Relaxed structures from a DFT study of these cases:
- B on Si's site with added H near the interface of nitrided SiO2 on 4H-SiC(11-20)
- B on Si's site near the interface of nitrided SiO2 on 4H-SiC(11-20)

They can include metastable forms and reference structures, such as a clean host or a free molecule. Learned potentials proposed many of the starting structures, and made any amorphous part.

A periodic cell (BC68H4N12O60Si106, net moment 1 μB), relaxed in r2SCAN:
251
Lattice="10.6618 0 0 0 10.0772 0 0.2082 1.0451 27.3764" pbc="T T T"
Si 2.635 0.172 0.598
C 2.724 2.133 0.561
Si 0.949 2.883 0.636
Si 8.017 0.402 0.727
Si 9.951 5.388 0.681
Si 6.199 7.817 0.713
C 6.304 9.691 0.702
Si 6.268 2.855 0.782
Si 4.588 5.288 0.777
Si 0.935 7.844 0.772
N 7.854 2.153 0.909
N 0.876 4.645 0.853
N 6.212 4.608 0.898
N 4.624 7.04 0.907
N 10.01 7.138 0.9
N 1.005 9.607 0.851
C 0.042 2.13 2.133
C 8.934 4.67 2.124
C 3.619 9.661 2.128
Si 0.075 0.241 2.171
Si 5.376 0.265 2.2
C 5.348 2.148 2.245
Si 3.583 2.747 2.202
Si 8.912 2.779 2.175
C 3.583 4.644 2.22
Si 1.82 5.275 2.204
Si 7.165 5.286 2.198
C 1.874 7.156 2.221
C 7.205 7.174 2.156
Si 3.646 7.755 2.209
Si 8.98 7.801 2.183
C 8.963 9.703 2.158
Si 2.72 0.221 3.711
Si 8.07 0.25 3.735
C 2.694 2.12 3.727
Si 0.919 2.754 3.723
C 0.935 4.647 3.749
Si 9.822 5.285 3.727
Si 6.298 7.801 3.737
C 0.939 9.689 3.741
C 6.286 9.693 3.729
C 8.064 2.153 3.75
Si 6.271 2.769 3.763
C 6.285 4.663 3.76
Si 4.495 5.277 3.762
C 4.517 7.178 3.767
C 9.83 7.186 3.752
Si 0.957 7.796 3.756
Si 0.06 0.241 5.283
Si 5.395 0.241 5.272
C 0.05 2.135 5.276
C 5.382 2.137 5.289
Si 3.6 2.753 5.276
Si 8.939 2.764 5.289
C 3.604 4.643 5.291
C 8.939 4.653 5.275
Si 1.827 5.275 5.286
Si 7.165 5.286 5.292
C 1.841 7.173 5.29
C 7.175 7.18 5.284
Si 3.621 7.799 5.292
Si 8.95 7.802 5.289
C 3.614 9.688 5.265
C 8.945 9.691 5.278
C 2.716 2.135 6.821
C 8.048 2.139 6.828
Si 0.94 2.759 6.818
Si 6.271 2.764 6.824
C 0.942 4.647 6.825
C 6.275 4.654 6.829
Si 4.497 5.279 6.827
Si 9.831 5.282 6.818
C 4.504 7.175 6.83
C 9.835 7.176 6.826
Si 0.95 7.798 6.824
Si 6.281 7.801 6.825
C 0.947 9.688 6.827
C 6.278 9.689 6.812
Si 2.722 10.319 6.814
Si 8.055 10.321 6.819
Si 5.388 10.32 8.346
C 5.381 2.139 8.354
C 10.714 2.135 8.36
Si 3.604 2.76 8.365
Si 8.937 2.759 8.367
C 3.607 4.649 8.363
C 8.94 4.648 8.359
Si 1.83 5.28 8.361
Si 7.167 5.287 8.362
C 1.838 7.174 8.356
C 7.173 7.179 8.368
Si 3.615 7.801 8.365
Si 8.949 7.799 8.363
C 3.61 9.691 8.358
C 8.945 9.688 8.359
Si 10.72 10.318 8.371
C 2.71 2.136 9.913
C 8.042 2.136 9.909
Si 0.932 2.755 9.904
Si 6.266 2.768 9.886
C 0.941 4.645 9.899
C 6.276 4.657 9.896
Si 4.5 5.285 9.895
Si 9.826 5.276 9.899
C 4.514 7.178 9.894
C 9.835 7.17 9.9
Si 0.962 7.794 9.899
Si 6.283 7.801 9.916
C 0.948 9.683 9.921
C 6.278 9.689 9.876
Si 2.721 10.314 9.908
Si 8.055 10.317 9.898
C 10.706 2.127 11.443
C 5.37 2.165 11.412
C 8.928 4.64 11.444
C 3.621 4.665 11.435
Si 1.838 5.274 11.431
Si 7.152 5.273 11.44
C 1.878 7.179 11.416
Si 8.955 7.79 11.443
C 8.945 9.684 11.434
Si 5.38 10.339 11.383
Si 8.922 2.744 11.458
Si 3.586 2.773 11.456
C 7.14 7.198 11.489
Si 3.684 7.794 11.456
C 3.611 9.694 11.452
Si 10.723 10.305 11.475
B 6.373 7.379 12.905
C 6.285 9.911 12.924
C 2.671 2.148 13.043
C 8.022 2.125 13.034
Si 0.892 2.719 13.016
Si 6.246 2.754 12.976
C 0.938 4.626 12.98
C 6.267 4.625 13.005
Si 4.502 5.29 12.992
Si 9.85 5.279 12.957
C 4.729 7.186 12.988
C 9.91 7.165 12.957
Si 1.027 7.793 12.971
Si 2.716 10.337 13.009
Si 8.087 10.29 12.994
C 0.957 9.677 13.08
N 7.255 7.102 14.114
N 2.106 7.114 14.195
N 10.57 1.993 14.325
N 5.224 2.177 14.283
N 3.5 4.641 14.31
N 8.994 9.563 14.331
Si 1.895 5.396 14.404
Si 7.222 5.361 14.445
Si 3.706 7.813 14.443
Si 8.868 7.801 14.373
Si 5.346 10.494 14.394
Si 8.989 2.758 14.537
Si 3.64 2.892 14.474
C 8.989 4.66 14.535
C 3.676 9.682 14.472
Si 10.589 10.311 14.562
H 3.15 9.989 15.386
O 6.355 10.112 15.585
O 0.898 5.237 15.71
O 9.511 7.105 15.726
H 8.403 2.264 15.803
O 6.466 4.939 15.81
Si 9.943 5.517 15.901
O 4.245 7.321 15.895
O 3.128 2.537 15.997
O 0.426 9.878 16.081
O 4.159 4.685 17.13
Si 5.744 5.049 17.233
Si 6.407 10.014 17.167
Si 3.333 3.327 17.417
O 9.53 5.06 17.399
Si 4.659 7.594 17.429
O 5.154 9.117 17.638
O 7.79 9.34 17.588
Si 0.533 9.969 17.713
O 6.417 1.411 17.776
O 5.852 6.559 17.787
O 0.397 1.446 18.107
O 1.898 3.588 18.086
O 6.411 3.993 18.25
O 1.96 9.438 18.26
O 3.426 7.334 18.44
O 4.219 2.501 18.505
O 10.089 9.146 18.584
Si 5.828 2.561 18.715
Si 0.938 2.662 19.006
Si 9.864 5.02 18.979
Si 8.532 9.281 19.016
O 0.428 6.038 19.306
Si 2.748 8.501 19.328
O 10.308 3.533 19.431
O 7.888 8.023 19.797
O 8.611 5.489 19.903
O 8.267 10.589 19.947
O 3.947 9.298 20.059
O 6.3 2.325 20.226
O 1.8 2.153 20.272
O 1.788 7.898 20.487
Si 0.659 6.78 20.732
Si 8.431 6.861 20.768
Si 7.204 1.202 20.965
O 9.901 7.397 21.227
Si 4.559 9.772 21.471
O 6.144 10.142 21.456
Si 2.346 1.828 21.743
O 3.741 1.034 21.826
O 1.036 5.703 21.889
O 7.465 6.625 22.033
O 8.052 1.958 22.123
O 1.175 0.965 22.47
O 4.302 8.584 22.538
O 2.647 3.16 22.621
O 9.686 4.109 22.64
O 7.005 4.217 22.939
Si 8.328 3.274 23.037
Si 0.184 5.151 23.157
Si 6.841 5.795 23.293
O 5.305 6.305 23.555
Si 4.942 7.882 23.841
O 10.179 6.362 23.967
O 6.395 8.532 24.057
Si 1.024 10.84 24.068
Si 2.319 3.389 24.189
O 1.209 4.545 24.24
O 10.136 10.716 24.437
O 1.913 9.585 24.523
O 8.589 2.788 24.568
O 7.692 5.983 24.669
O 1.649 2.058 24.817
O 8.89 8.259 25.046
O 7.562 10.524 25.017
O 3.605 3.743 25.085
Si 9.101 6.659 25.112
O 4.011 8.221 25.136
Si 8.898 1.333 25.194
Si 7.434 8.934 25.198
Si 2.853 9.172 25.77
Si 4.045 3.994 26.617
O 9.541 6.124 26.577
O 6.911 8.398 26.625
O 3.395 10.491 26.614
O 9.174 1.318 26.781
O 5.598 3.475 26.829
H 0.413 3.618 26.778
O 4.114 5.622 26.843
O 1.889 8.368 26.795
H 5.973 11.082 27.188

A periodic cell (BC68H4N12O60Si106, charge +1), relaxed in r2SCAN:
251
Lattice="10.6618 0 0 0 10.0772 0 0.2082 1.0451 27.3764" pbc="T T T"
Si 2.631 0.169 0.597
C 2.721 2.127 0.565
Si 0.946 2.876 0.634
Si 8.015 0.396 0.724
Si 9.948 5.382 0.677
Si 6.193 7.812 0.712
C 6.301 9.685 0.706
Si 6.265 2.849 0.78
Si 4.585 5.282 0.777
Si 0.933 7.839 0.769
N 7.849 2.146 0.914
N 0.872 4.638 0.857
N 6.209 4.601 0.901
N 4.621 7.033 0.915
N 10.008 7.132 0.906
N 1.003 9.601 0.857
C 0.039 2.123 2.137
C 8.932 4.662 2.126
C 3.615 9.654 2.133
Si 0.072 0.234 2.171
Si 5.372 0.259 2.2
C 5.345 2.141 2.248
Si 3.579 2.739 2.201
Si 8.909 2.772 2.174
C 3.58 4.636 2.224
Si 1.817 5.268 2.203
Si 7.163 5.278 2.197
C 1.87 7.149 2.225
C 7.201 7.166 2.162
Si 3.641 7.749 2.209
Si 8.976 7.795 2.181
C 8.959 9.695 2.161
Si 2.716 0.213 3.711
Si 8.067 0.242 3.733
C 2.692 2.111 3.732
Si 0.916 2.745 3.722
Si 9.819 5.275 3.724
Si 6.291 7.794 3.734
C 0.935 9.68 3.746
C 6.283 9.684 3.736
C 8.061 2.144 3.754
Si 6.269 2.76 3.762
C 0.932 4.638 3.753
C 6.282 4.654 3.763
Si 4.491 5.267 3.761
C 4.513 7.169 3.774
C 9.826 7.176 3.756
Si 0.954 7.788 3.755
Si 0.058 0.232 5.284
Si 5.39 0.232 5.272
C 0.048 2.125 5.282
C 5.379 2.126 5.293
Si 3.597 2.743 5.275
Si 8.937 2.752 5.288
C 3.602 4.633 5.295
C 8.937 4.642 5.277
Si 1.824 5.264 5.285
Si 7.163 5.271 5.29
C 1.838 7.162 5.295
C 7.173 7.167 5.292
Si 3.614 7.791 5.291
Si 8.947 7.794 5.286
C 3.61 9.678 5.272
C 8.942 9.68 5.283
C 2.715 2.125 6.828
C 8.046 2.125 6.833
Si 0.939 2.747 6.819
Si 6.268 2.748 6.823
C 0.941 4.636 6.829
C 6.272 4.638 6.828
Si 4.493 5.266 6.826
Si 9.83 5.266 6.815
C 4.497 7.164 6.84
C 9.835 7.162 6.826
Si 0.95 7.79 6.824
Si 6.264 7.798 6.814
C 0.945 9.677 6.835
C 6.273 9.677 6.823
Si 2.719 10.31 6.817
Si 8.054 10.309 6.818
C 5.376 2.123 8.358
C 10.715 2.122 8.367
Si 3.601 2.75 8.368
Si 8.938 2.74 8.367
C 3.607 4.639 8.367
C 8.941 4.63 8.361
Si 1.829 5.265 8.361
Si 7.166 5.25 8.358
C 7.184 7.149 8.361
C 1.835 7.162 8.363
Si 3.611 7.795 8.372
Si 8.956 7.79 8.356
C 3.605 9.681 8.37
C 8.944 9.674 8.364
Si 5.38 10.313 8.352
Si 10.723 10.307 8.375
C 2.715 2.132 9.925
C 8.043 2.117 9.913
Si 0.935 2.744 9.909
Si 6.26 2.726 9.894
C 0.946 4.634 9.904
C 6.266 4.617 9.885
Si 9.831 5.247 9.896
Si 4.497 5.267 9.9
C 9.853 7.148 9.883
C 4.51 7.168 9.916
Si 0.985 7.795 9.909
Si 6.252 7.82 9.878
C 0.948 9.678 9.934
C 6.275 9.683 9.893
Si 2.726 10.314 9.919
Si 8.058 10.303 9.899
C 7.317 7.08 11.225
C 5.382 2.115 11.434
C 8.941 4.609 11.443
C 3.629 4.665 11.448
Si 7.163 5.21 11.412
Si 1.841 5.263 11.436
C 1.877 7.172 11.433
Si 9.02 7.817 11.44
C 8.939 9.686 11.447
Si 5.394 10.279 11.448
C 10.709 2.121 11.451
Si 8.922 2.713 11.465
Si 3.596 2.76 11.471
Si 3.671 7.808 11.485
C 3.605 9.693 11.469
Si 10.724 10.307 11.488
C 8.003 2.1 13.036
Si 0.889 2.722 13.023
Si 6.247 2.75 12.975
C 0.936 4.625 12.982
C 6.262 4.645 12.98
Si 4.503 5.322 13.004
Si 9.849 5.272 12.954
C 4.682 7.228 13.04
C 9.904 7.165 12.955
Si 1.02 7.798 12.986
C 6.278 9.569 12.982
Si 2.705 10.343 13.022
Si 8.039 10.267 13.017
C 2.667 2.149 13.052
C 0.95 9.682 13.091
B 6.149 7.94 13.293
N 7.241 7.223 14.034
N 2.061 7.11 14.226
N 10.558 2.018 14.331
N 5.232 2.136 14.26
N 3.503 4.639 14.31
N 9.004 9.593 14.342
Si 1.886 5.379 14.417
Si 7.205 5.425 14.384
Si 8.888 7.856 14.378
Si 5.348 10.446 14.388
Si 8.965 2.77 14.532
Si 3.65 2.882 14.479
C 8.959 4.691 14.519
Si 3.624 7.837 14.499
C 3.647 9.698 14.5
Si 10.593 10.341 14.578
H 3.139 10.046 15.409
O 6.356 10.1 15.587
O 6.421 5.095 15.75
O 0.871 5.224 15.707
O 9.493 7.119 15.714
H 8.383 2.293 15.804
Si 9.921 5.526 15.905
O 4.209 7.339 15.922
O 3.156 2.541 16.005
O 0.431 9.896 16.083
O 4.157 4.712 17.108
Si 5.735 5.098 17.205
Si 6.398 10.025 17.178
Si 3.346 3.349 17.424
O 9.506 5.087 17.399
Si 4.634 7.62 17.461
O 5.127 9.147 17.637
O 7.773 9.337 17.596
Si 0.528 9.989 17.725
O 6.419 1.431 17.754
O 5.836 6.591 17.801
O 0.391 1.468 18.1
O 1.905 3.599 18.078
O 6.445 4.011 18.153
O 1.953 9.454 18.265
O 4.247 2.549 18.514
O 3.407 7.352 18.467
O 10.078 9.159 18.574
Si 5.861 2.601 18.69
Si 0.937 2.682 19.004
Si 9.852 5.043 18.984
Si 8.525 9.293 19.023
O 0.414 6.063 19.307
O 10.306 3.554 19.416
Si 2.73 8.526 19.352
O 7.879 8.039 19.806
O 8.596 5.505 19.903
O 8.271 10.611 19.937
O 3.932 9.328 20.064
O 6.355 2.388 20.194
O 1.796 2.169 20.267
O 1.766 7.925 20.503
Si 0.646 6.796 20.742
Si 8.418 6.874 20.778
Si 7.215 1.239 20.954
O 9.887 7.409 21.235
O 6.136 10.192 21.428
Si 4.557 9.806 21.472
Si 2.336 1.847 21.744
O 3.737 1.065 21.831
O 1.028 5.715 21.891
O 7.451 6.634 22.037
O 8.058 1.975 22.125
O 1.169 0.974 22.465
O 4.313 8.612 22.534
O 2.625 3.182 22.619
O 9.684 4.121 22.651
O 7.001 4.226 22.948
Si 8.326 3.288 23.047
Si 0.181 5.165 23.164
Si 6.831 5.803 23.298
O 5.296 6.318 23.556
Si 4.941 7.897 23.837
O 10.174 6.377 23.969
O 6.397 8.541 24.057
Si 1.014 10.848 24.062
Si 2.306 3.4 24.191
O 1.207 4.565 24.252
O 10.126 10.72 24.431
O 1.902 9.594 24.524
O 8.583 2.795 24.577
O 7.684 5.995 24.673
O 1.633 2.068 24.814
O 7.554 10.531 25.034
O 3.599 3.739 25.086
Si 9.095 6.667 25.114
O 4.008 8.232 25.131
O 8.889 8.268 25.062
Si 8.893 1.338 25.195
Si 7.431 8.939 25.203
Si 2.846 9.176 25.764
Si 4.042 3.989 26.614
O 9.535 6.122 26.579
O 6.903 8.393 26.627
O 3.391 10.491 26.617
O 9.177 1.317 26.784
O 5.593 3.468 26.833
H 0.406 3.61 26.781
O 4.109 5.616 26.848
O 1.89 8.368 26.796
H 5.97 11.075 27.191

A periodic cell (BC68H4N12O60Si106, charge +1), relaxed in r2SCAN:
251
Lattice="10.6618 0 0 0 10.0772 0 0.2082 1.0451 27.3764" pbc="T T T"
Si 2.622 0.168 0.592
C 2.712 2.128 0.558
Si 0.935 2.876 0.628
Si 8.005 0.396 0.72
Si 9.936 5.382 0.675
Si 6.182 7.814 0.707
C 6.29 9.687 0.7
Si 6.256 2.849 0.778
N 0.861 4.639 0.847
Si 4.575 5.283 0.774
Si 0.922 7.838 0.76
N 0.993 9.601 0.846
N 7.841 2.146 0.905
N 6.199 4.602 0.897
N 4.61 7.034 0.908
N 9.996 7.132 0.897
C 0.028 2.123 2.128
C 8.92 4.663 2.121
C 3.605 9.655 2.126
Si 0.061 0.234 2.162
Si 5.362 0.26 2.195
C 5.334 2.143 2.243
Si 3.569 2.74 2.196
Si 8.899 2.773 2.168
C 3.568 4.637 2.218
Si 1.805 5.268 2.194
Si 7.151 5.281 2.193
C 1.859 7.149 2.213
C 7.189 7.168 2.152
Si 3.63 7.749 2.204
Si 8.965 7.795 2.174
C 8.948 9.696 2.154
Si 2.705 0.212 3.704
Si 8.055 0.243 3.726
C 2.681 2.112 3.725
C 8.05 2.145 3.747
Si 0.905 2.746 3.712
C 0.919 4.639 3.742
Si 9.806 5.277 3.718
C 9.814 7.178 3.747
Si 0.941 7.788 3.742
Si 6.282 7.793 3.73
C 0.925 9.681 3.735
C 6.272 9.685 3.728
Si 6.258 2.762 3.758
C 6.27 4.656 3.759
Si 4.479 5.269 3.756
C 4.501 7.169 3.768
Si 0.046 0.233 5.271
Si 5.38 0.233 5.266
C 5.368 2.128 5.289
C 10.698 2.126 5.271
Si 3.586 2.743 5.268
Si 8.925 2.755 5.28
C 3.588 4.633 5.29
C 8.923 4.644 5.271
Si 1.811 5.265 5.273
Si 7.148 5.277 5.286
C 1.825 7.163 5.279
C 7.157 7.172 5.284
Si 3.603 7.79 5.287
Si 8.931 7.794 5.278
C 3.6 9.678 5.264
C 8.931 9.682 5.274
C 2.704 2.123 6.821
C 8.034 2.13 6.825
Si 0.927 2.748 6.805
Si 6.257 2.755 6.819
C 0.924 4.636 6.815
C 6.258 4.644 6.83
Si 4.48 5.267 6.821
Si 9.812 5.272 6.806
C 4.485 7.163 6.837
C 9.815 7.167 6.821
Si 0.932 7.788 6.801
Si 6.26 7.793 6.818
C 0.934 9.677 6.82
C 6.263 9.681 6.814
Si 2.71 10.307 6.807
Si 8.04 10.314 6.807
Si 1.812 5.265 8.341
C 1.819 7.16 8.336
Si 8.913 7.792 8.342
Si 5.379 10.314 8.345
C 5.372 2.133 8.362
C 10.699 2.122 8.351
Si 3.594 2.747 8.358
Si 8.923 2.751 8.356
C 3.591 4.638 8.366
C 8.919 4.638 8.353
Si 7.145 5.275 8.359
C 7.142 7.168 8.37
Si 3.598 7.786 8.365
C 3.603 9.674 8.361
C 8.931 9.68 8.353
Si 10.707 10.31 8.352
Si 0.907 7.787 9.835
C 2.701 2.111 9.91
C 8.039 2.131 9.911
Si 0.921 2.735 9.886
Si 6.26 2.753 9.896
C 0.912 4.622 9.877
C 6.265 4.655 9.914
Si 4.485 5.26 9.898
Si 9.797 5.263 9.886
C 4.494 7.159 9.94
C 9.797 7.16 9.878
Si 6.269 7.806 9.915
C 0.939 9.673 9.909
C 6.275 9.682 9.876
Si 2.718 10.299 9.898
Si 8.054 10.314 9.887
C 1.785 7.15 11.33
C 5.383 2.115 11.435
C 10.703 2.119 11.438
Si 3.588 2.719 11.447
C 3.592 4.607 11.423
Si 1.811 5.233 11.385
Si 3.534 7.792 11.413
Si 8.974 7.805 11.424
C 8.955 9.692 11.435
Si 5.421 10.269 11.422
Si 8.915 2.748 11.453
C 8.908 4.648 11.452
Si 7.128 5.312 11.456
C 7.127 7.23 11.507
C 3.613 9.669 11.464
Si 10.725 10.304 11.457
Si 1.008 7.794 12.87
B 6.782 7.949 12.899
C 6.345 9.553 12.937
C 2.673 2.101 13.048
C 8.016 2.135 13.037
Si 0.897 2.694 13
Si 6.246 2.766 12.977
C 0.934 4.598 12.955
C 6.221 4.691 13.017
Si 4.4 5.194 13.005
Si 9.849 5.279 12.953
C 9.923 7.17 12.974
Si 2.726 10.31 13.008
Si 8.091 10.303 12.995
C 3.904 7.009 13.134
C 0.974 9.658 13.084
N 2.339 6.998 13.963
N 7.322 7.245 14.107
N 10.58 2.014 14.327
N 5.268 2.074 14.258
N 3.491 4.502 14.338
N 9.033 9.613 14.339
Si 1.926 5.273 14.362
Si 7.228 5.473 14.399
Si 8.941 7.868 14.425
Si 5.435 10.386 14.365
Si 3.667 2.766 14.494
Si 8.987 2.783 14.537
C 8.989 4.702 14.535
C 3.689 9.726 14.522
Si 10.618 10.339 14.575
Si 3.701 7.924 14.677
H 3.236 10.156 15.426
O 6.366 10.001 15.607
O 0.939 5.361 15.659
H 8.411 2.293 15.806
O 6.47 5.145 15.781
O 9.572 7.153 15.759
Si 9.966 5.555 15.903
O 3.202 2.445 16.034
O 4.164 7.361 16.088
O 0.472 9.882 16.078
O 4.206 4.664 17.093
Si 5.777 5.075 17.222
Si 6.457 9.998 17.194
Si 3.399 3.301 17.426
O 9.614 5.073 17.398
Si 4.691 7.61 17.616
O 7.854 9.346 17.591
O 6.468 1.422 17.722
Si 0.57 9.965 17.723
O 5.219 9.123 17.751
O 5.867 6.544 17.88
O 0.449 1.442 18.112
O 1.954 3.574 18.064
O 6.497 3.983 18.151
O 1.994 9.395 18.236
O 4.299 2.519 18.526
O 3.484 7.342 18.637
O 10.131 9.141 18.592
Si 5.914 2.572 18.685
Si 0.996 2.662 19.009
Si 9.921 5.035 18.993
Si 8.575 9.273 19.034
O 0.467 6.066 19.338
O 10.372 3.544 19.423
Si 2.737 8.552 19.416
O 7.904 8.009 19.777
O 8.642 5.485 19.886
O 8.311 10.576 19.965
O 3.892 9.434 20.103
O 6.408 2.36 20.185
O 1.866 2.151 20.265
O 1.751 7.971 20.553
Si 0.659 6.808 20.776
Si 8.43 6.848 20.764
Si 7.252 1.219 20.97
O 9.885 7.399 21.245
O 6.156 10.19 21.444
Si 4.568 9.842 21.513
Si 2.363 1.861 21.767
O 3.779 1.107 21.922
O 1.047 5.731 21.923
O 7.442 6.609 22.006
O 8.089 1.971 22.133
O 1.186 0.98 22.459
O 4.317 8.612 22.529
O 2.602 3.216 22.62
O 9.69 4.136 22.655
O 7.004 4.216 22.943
Si 8.339 3.291 23.053
Si 0.185 5.175 23.186
Si 6.829 5.796 23.285
O 5.296 6.315 23.542
Si 4.941 7.893 23.834
O 10.176 6.393 23.977
O 6.397 8.539 24.047
Si 1.018 10.848 24.057
Si 2.3 3.41 24.201
O 1.196 4.569 24.282
O 10.129 10.725 24.422
O 1.905 9.592 24.513
O 8.594 2.801 24.582
O 7.684 6 24.654
O 1.638 2.067 24.81
O 7.553 10.536 25.014
O 3.6 3.743 25.082
Si 9.088 6.674 25.116
O 4.005 8.228 25.125
O 8.882 8.275 25.064
Si 8.895 1.337 25.192
Si 7.424 8.946 25.198
Si 2.842 9.173 25.76
Si 4.036 3.99 26.614
O 9.518 6.12 26.577
O 6.886 8.402 26.616
O 3.385 10.489 26.61
O 9.169 1.309 26.78
O 5.587 3.469 26.828
H 0.396 3.607 26.774
O 4.101 5.618 26.842
O 1.878 8.367 26.784
H 5.958 11.078 27.185
